Calculated properties

1. amorphous Si3N4 with 4.3 NH2 and 4.3 NH per nm², reaction Mo(CO)6 → MoC6O6(NH2)* (in which the surface's Si-N bond parts, with what it took from the surface in brackets) at a full inhibitor layer of butanoic acid (bound by nPrCOOH + NH2* → C4H7O2* + NH3; 4.3 per nm²), less one molecule per cell,, 1.16 nm² cell: r2SCAN+rVV10 (remark: not checked against measurements; its edge-sharing tetrahedra may be unusually reactive; one patch of a glass that a learned potential made; the slab has a lower form) apparent barrier (transition state vs. separated reactants) 1.14 eV, activation barrier relative to the adsorbed state 1.79 eV, change in transition-state energy due to the inhibitor (inhibited − uninhibited, most favorable site on each) 0.15 eV, ΔE_r for forming the adsorbed products from the non-interacting reactants -0.40 eV
2. Cl_O defect in amorphous InGaZnO4 with a low mass density of 5.24 g cm⁻³, mean over sites: HSE (remark: a learned potential made the glass; not checked against measurements) reaction energy E_r for occupying the vacant O site from ½Cl2 (charge state going from 0 to +1, electron chemical potential at the CBM, negative if downhill) -2.08 eV, reaction energy E_r for occupying the vacant O site from ½Cl2 (charge state going from +2 to +1, electron chemical potential at the CBM, negative if downhill) -2.56 eV
3. Al(CH3CH(CH2)CH3)F* → Al(CH3CH(CH2)CH3)* + F* on the Al-terminated γ-TiAl(110) surface: rev-vdW-DF2 (remark: this method missed its lab check) activation energy (E_a) relative to the adsorbed reactant state 0.41 eV
4. dissociative electron attachment to gas-phase SbCl2Br yielding SbCl2⁻ + Br: PBE0-D3(BJ)//ωB97X-D3(BJ) (remark: not checked against measurements; a ground state's spin is unsure) 0 K thermochemical limit for the reaction 1.03 eV
5. gas-phase reaction Ir(hfac)(C2H4)2 → Ir(hfac)(C2H4) + C2H4, hfac: hexafluoroacetylacetonato: a collision-limit estimate on PBE0-D3(BJ) (remark: not checked against measurements) log10 of an upper bound on the high-pressure rate constant in s⁻¹ at 200 °C -6.7, log10 of an upper bound on the high-pressure rate constant in s⁻¹ at 300 °C -2.1, log10 of an upper bound on the high-pressure rate constant in s⁻¹ at 400 °C 1.0
6. amorphous In-Zn oxide (In:Zn = 1:3), O atom (neighbours Zn at 1.97 Å (which has 4 O), Zn at 2.01 Å (4 O), Zn at 2.01 Å (4 O), Zn at 2.07 Å (4 O); 2.76 Å from the defect) at interstitial H (charge -1; as H on metal; nearest metals Zn at 1.6 Å, Zn at 1.9 Å, In at 2.7 Å, Zn at 2.9 Å and Zn at 2.9 Å): r²SCAN (remark: such values missed their lab check; a learned potential made the glass; usually not the lowest form at this charge; includes a lasting rearrangement of the glass) C_Q(¹⁷O) 4.54 MHz, EFG tensor asymmetry 0.09
7. SiH2F adsorbate on the Si/Ti-terminated Ti5Si3(0001) facet: rev-vdW-DF2 (remark: the program warned about an electronic state) minimum adsorbate–surface Si–Ti distance 2.50 Å, minimum adsorbate–surface H–Ti distance 1.98 Å, r(F–Si) within the adsorbate 1.62 Å, r(Si–H) within the adsorbate 1.59 Å
8. dried non-crystalline SiO2 featuring exposed, strained Si sites and free OH groups at an areal density of 1.4 nm⁻², reaction GeH4 → GeH3* + H* (with the H going to the surface's O, opening one of the surface's Si-O bonds), 1.45 nm² cell, gas at 10 Pa: transition-state theory on r2SCAN+rVV10 (remark: this method missed its lab check on sticking probabilities; one patch of a glass that a learned potential made; the slab has a lower form) Arrhenius parameter E_a for the rate constant from the adsorbed state at 250 °C 1.22 eV, log10 of the attempt frequency for reaction from the adsorbed state in s⁻¹ at 250 °C 12.0, log10 of the first-order rate constant for reaction of the adsorbed species, in s⁻¹, at 250 °C 0.2, decadic logarithm of the reverse reaction rate constant, k in s⁻¹, at 250 °C -5.6, log10 of the fraction of impinging molecules that react at 250 °C -11.9